Calculated properties

We ran r²SCAN+rVV10 shifted to the HSE06 gap on C₄H₄Cl₄O₃ (P2₁/c, monoclinic) and found that its direct absorption edge (α = 1 μm⁻¹) is 6.40 eV, its calculated offset of the absorption onset above the band gap is 0.01 eV, its direct absorption edge (α = 10 μm⁻¹) is 7.18 eV, its 589 nm absorption coefficient due to k-conserving transitions is 0.00 per μm and its photovoltaic efficiency limit of a 0.5 μm film from direct optical transitions is 0.0 %. When Mn₂Fr₃Cl₇ (I4/mmm, tetragonal) is calculated with r²SCAN+U+rVV10 shifted to the HSE06 gap, the direct absorption edge (α = 1 μm⁻¹) is 5.61 eV, the calculated offset of the absorption onset above the band gap is 0.32 eV, the direct absorption edge (α = 10 μm⁻¹) is 5.76 eV, the 589 nm absorption coefficient due to k-conserving transitions is 0.00 per μm and the photovoltaic efficiency limit of a 0.5 μm film from direct optical transitions is 0.0 %. We ran r²SCAN shifted to the HSE06 gap on SrK₆O₄ (P6₃mc, hexagonal) and found that its direct absorption edge (α = 1 μm⁻¹) is 3.66 eV, its calculated offset of the absorption onset above the band gap is 0.31 eV, its direct absorption edge (α = 10 μm⁻¹) is 4.04 eV, its 589 nm absorption coefficient due to k-conserving transitions is 0.00 per μm and its photovoltaic efficiency limit of a 0.5 μm film from direct optical transitions is 0.8 %. When MnYSr₂O₅ (Cmc2₁, orthorhombic) is calculated with r²SCAN+U shifted to the HSE06 gap, the direct absorption edge (α = 1 μm⁻¹) is 3.24 eV, the calculated offset of the absorption onset above the band gap is 0.04 eV, the direct absorption edge (α = 10 μm⁻¹) is 3.40 eV, the 589 nm absorption coefficient due to k-conserving transitions is 0.00 per μm and the photovoltaic efficiency limit of a 0.5 μm film from direct optical transitions is 2.5 %. When NH₆FeP₂O₆ (P6₃mc, hexagonal) is calculated with r²SCAN+U+rVV10 shifted to the HSE06 gap, the direct absorption edge (α = 1 μm⁻¹) is 3.89 eV, the calculated offset of the absorption onset above the band gap is 0.14 eV, the direct absorption edge (α = 10 μm⁻¹) is 4.24 eV, the 589 nm absorption coefficient due to k-conserving transitions is 0.00 per μm and the photovoltaic efficiency limit of a 0.5 μm film from direct optical transitions is 0.2 %. When C9H18AgClN6S3 (R3c) is calculated with r²SCAN+rVV10 shifted to the HSE06 gap, the direct absorption edge (α = 1 μm⁻¹) is 4.60 eV, the calculated offset of the absorption onset above the band gap is 0.10 eV, the direct absorption edge (α = 10 μm⁻¹) is 4.84 eV, the 589 nm absorption coefficient due to k-conserving transitions is 0.00 per μm and the photovoltaic efficiency limit of a 0.5 μm film from direct optical transitions is 0.0 %. We ran r²SCAN shifted to the HSE06 gap on Mg₂Ba₂RbF₉ (R3m, rhombohedral) and found that its direct absorption edge (α = 1 μm⁻¹) is 9.49 eV, its calculated offset of the absorption onset above the band gap is 0.02 eV, its direct absorption edge (α = 10 μm⁻¹) is 10.26 eV, its 589 nm absorption coefficient due to k-conserving transitions is 0.00 per μm and its photovoltaic efficiency limit of a 0.5 μm film from direct optical transitions is 0.0 %. When YRaF₅ (C2/c, monoclinic) is calculated with r²SCAN shifted to the HSE06 gap, the direct absorption edge (α = 1 μm⁻¹) is 9.26 eV, the calculated offset of the absorption onset above the band gap is 0.11 eV, the direct absorption edge (α = 10 μm⁻¹) is 10.04 eV, the 589 nm absorption coefficient due to k-conserving transitions is 0.00 per μm and the photovoltaic efficiency limit of a 0.5 μm film from direct optical transitions is 0.0 %.